Simulation summary

r²SCAN-D4//PBE0-D3(BJ) predicts that the gas-phase reaction cymene → cyclo[C(C(CH2)(CH3))CHCHC(CH3)CHCH] + H2 (cymene: p-cymene) (remark: not checked against measurements) has a reaction enthalpy at 298 K of 114.0 kJ/mol. ωB97M(2)//PBE0-D3(BJ) predicts that the gas-phase reaction Ir(cod)Cp → Ir(cyclo[CH2CH2CHCHCH2CHCHCH])Cp + H (cod: 1,5-cyclooctadiene) (remark: not checked against measurements) has a reaction enthalpy at 298 K of 385.3 kJ/mol. CCSD(T)//ωB97X-D3(BJ) predicts that the gas-phase insertion TaCl5 + SiH2 → Ta(SiH2Cl)Cl4 (remark: the same calculation in ωB97M-V missed its lab check on transition metals' reaction enthalpies; the bond is only partly broken in the product) has a reaction enthalpy at 298 K of -196.7 kJ/mol. r²SCAN-D4//PBE0-D3(BJ) predicts that the gas-phase reaction Bi(OtBu)3 + NH3 → Bi(NH2)(OtBu)2 + tBuOH (remark: not checked against measurements) has a reaction enthalpy at 298 K of 37.0 kJ/mol.